Simulation summary

1. ZrZn₂ (P6₃/mmc, no. 194): vdW-DF3-opt2 mean density of states in a window of roughly ±0.2 eV centred on E_F 0.328 states/eV per atom
2. anti-NiAs-type niobium nitride: WC mean density of states in a window of roughly ±0.2 eV centred on E_F 0.208 states/eV per atom, avg. Fermi velocity v_F 4.433 10⁵ m/s